compound & symmetry & system & functional & remark & result \\
\hline
palladium atom replacing selenium in a free-standing 2H-MoSe2 monolayer & - & - & rev-vdW-DF2 & such values missed their lab check & transition level above valence band (0/-1) 1.57 eV; transition level below conduction band (0/-1) -0.07 eV; transition level relative to the vacuum level (0/-1) -3.97 eV \\
HfO2 & Pca21 & Mo on Hf's site & G0W0 from r²SCAN + r²SCAN relaxation energies & less sure for a partly filled d or f shell; the host's gap may be too narrow; not converged with the cell's size; not checked against measurements & transition level above valence band (+2/+1) 2.26 eV \\
zinc-blende GeSi & F-43m, no. 216 & fluorine dopant on a germanium site & G0W0 from r²SCAN + r²SCAN relaxation energies & not converged with the cell's size; not checked against measurements & transition level above valence band (+1/0) 0.33 eV; transition level above valence band (0/-1) 0.68 eV \\
4H-SiC & P63mc & interstitial Fe, net spin 1 μB at charge -1 and 0 μB at charge -2 & DD-r²SCAN & - & transition level above valence band (-1/-2) 3.09 eV; transition level below conduction band (-1/-2) 0.41 eV \\
adsorbed Ti atom (Ti_ad) on free-standing monolayer 1T-HfS2 & - & - & rev-vdW-DF2 & depends on the cell's size; such values missed their lab check & transition level above valence band (0/-1) 1.17 eV; transition level below conduction band (0/-1) 0.05 eV; transition level relative to the vacuum level (0/-1) -5.35 eV \\
cubic SrTiO3 & Pm-3m, no. 221 & arsenic dopant on a strontium site & HSE06 + a hydrogenic model with r²SCAN's band mass & the host's gap is unsure & transition level above valence band (+1/0) 3.33 eV; transition level below conduction band (+1/0) 0.00 eV \\
alpha-Al2O3 & R-3c, no. 167 & pair made of the oxygen self-interstitial and the oxygen self-interstitial, in its lowest form at each charge & r2SCAN & not checked against measurements & transition level above valence band (+1/0) 0.84 eV; pressure coefficient of the transition level's height above the valence band (+1/0) 31 meV/GPa; pressure coefficient of the transition level's depth below the conduction band (+1/0) 19 meV/GPa \\
α-quartz SiO2 & P3221 & Hf on Si's site & DD-RSH-CAM & spin-orbit coupling matters here, and is left out; less sure for a partly filled d or f shell; a charge may not be stable; the carriers may be the host's own; the host's gap may be too wide & transition level above valence band (+2/+1) 1.78 eV; transition level below conduction band (+2/+1) 9.14 eV \\
beta-Si3N4 & P6_3/m, no. 176 & pair made of a silicon-on-nitrogen antisite and a nitrogen-site vacancy, on the N site with 3 Si neighbours at a mean 1.73 Å and the N site with 3 Si neighbours at a mean 1.74 Å, net spin 1 μB at charge +1 and 0 μB at charge 0, in a metastable form at charge 0 & HISS & this method missed its lab check & transition level above valence band (+1/0) 2.56 eV; transition level below conduction band (+1/0) 4.07 eV \\
B4C & Cm, no. 8 & tantalum interstitial defect & G0W0 from r²SCAN + r²SCAN relaxation energies & a lower state may be missing; spin-orbit coupling matters here, and is left out; less sure for a partly filled d or f shell; the host's gap may be too narrow; not converged with the cell's size; not checked against measurements & transition level above valence band (-1/-3) 3.25 eV \\
diamond cubic Si & Fd-3m & interstitial F & DD-RSH-CAM & a lower state may be missing; this method missed its lab check & transition level above valence band (+1/-1) 0.84 eV; transition level below conduction band (+1/-1) 0.24 eV \\
wurtzite AlN & - & pair made of a lithium dopant on an aluminum site and a hydrogen interstitial defect, in its lowest form at each charge & r2SCAN & not checked against measurements & transition level above valence band (0/-1) 0.63 eV; pressure coefficient of the transition level's height above the valence band (0/-1) -3 meV/GPa; pressure coefficient of the transition level's depth below the conduction band (0/-1) 45 meV/GPa \\
an extra Al atom in fluorosilicate glass (SiOF) with 7% F & - & mean over cells' lowest sites & r2SCAN & not checked against measurements; the glass is a bond-switching model & transition level above valence band (+3/+1) 1.77 eV; transition level above valence band (+1/0) 4.00 eV \\
HfZrO4 & P-1, no. 2 & yttrium dopant on a zirconium site, an ordered alloy & HSE06 & the host's gap may be too narrow; not checked against measurements & transition level above valence band (+1/-1) 0.88 eV; transition level below conduction band (+1/-1) 4.57 eV \\
B-Ta2O5 & - & fluorine interstitial defect & HSE06 & a lower state may be missing; the guest may have taken a host atom's site; the host's gap is unsure; this method missed its lab check & transition level above valence band (+1/-1) 2.15 eV; transition level below conduction band (+1/-1) 2.61 eV \\
BN & F-43m, no. 216 & molybdenum interstitial defect & r²SCAN with HSE06 band edges & a lower state may be missing; not converged with the cell's size; less sure for a partly filled d or f shell; the host's gap may be too narrow & transition level above valence band (+1/0) 2.43 eV; transition level below conduction band (+1/0) 3.36 eV \\
adatom of H on free-standing monolayer WS2 (2H) under 2% biaxial tension & - & - & r²SCAN+rVV10 & such values missed their lab check & transition level above valence band (0/-1) 1.69 eV; transition level below conduction band (0/-1) -0.22 eV; transition level relative to the vacuum level (0/-1) -4.12 eV \\
intralayer Mo_i in freestanding 1L-MoS2 (2H, biaxial strain ε = −2%) & - & - & r²SCAN+rVV10 + SOC & the same atoms are lower as another defect; such values missed their lab check & transition level above valence band (+1/0) 0.05 eV; transition level below conduction band (+1/0) 1.87 eV; transition level relative to the vacuum level (+1/0) -5.98 eV; transition level above valence band (0/-1) 1.99 eV; transition level below conduction band (0/-1) -0.06 eV; transition level relative to the vacuum level (0/-1) -4.04 eV \\
sinoite (Si2ON2) & - & chromium interstitial defect & r²SCAN with HSE06 band edges & a lower state may be missing; less sure for a partly filled d or f shell; an unsure finite-size correction; the host's gap may be too narrow & transition level above valence band (+2/+1) 2.16 eV; transition level below conduction band (+2/+1) 4.46 eV; transition level above valence band (-2/-3) 6.23 eV; transition level below conduction band (-2/-3) 0.39 eV \\
cristobalite-like GeSe2 & I-42d, no. 122 & antimony dopant on a germanium site & HSE06 & a charge may not be stable; the host's gap may be too narrow; this method missed its lab check & transition level above valence band (+1/0) 1.22 eV; transition level below conduction band (+1/0) 1.26 eV; transition level above valence band (0/-1) 1.22 eV; transition level below conduction band (0/-1) 1.25 eV \\
free-standing 2H-MoTe2 monolayer with an adsorbed Ti atom & - & - & r²SCAN+rVV10 & the same atoms are lower as another defect; such values missed their lab check & transition level above valence band (+2/+1) -0.13 eV; transition level below conduction band (+2/+1) 1.31 eV; transition level relative to the vacuum level (+2/+1) -5.21 eV; transition level above valence band (+1/0) 0.70 eV; transition level below conduction band (+1/0) 0.48 eV; transition level relative to the vacuum level (+1/0) -4.38 eV \\
Nb_W in free-standing monolayer 2H-WSe2 under 2% biaxial compressive strain & - & - & dielectric-dependent range-separated hybrid r²SCAN & depends on the cell's size; such values missed their lab check & transition level above valence band (0/-1) 0.81 eV; transition level below conduction band (0/-1) 1.85 eV; transition level relative to the vacuum level (0/-1) -4.88 eV \\
monoclinic ZrO2 & P21/c & Si on Zr's site next to a vacancy of O, in its lowest form at each charge & DD-r²SCAN & not checked against measurements & transition level above valence band (0/-1) 4.88 eV; pressure coefficient of the transition level's height above the valence band (0/-1) 8 meV/GPa; pressure coefficient of the transition level's depth below the conduction band (0/-1) -6 meV/GPa \\
rutile GeO2 & P42/mnm & Ti on Ge's site, net spin 0 μB at charge 0 and 1 μB at charge -1 & HISS & this method missed its lab check & transition level above valence band (0/-1) 3.84 eV; transition level below conduction band (0/-1) 1.20 eV \\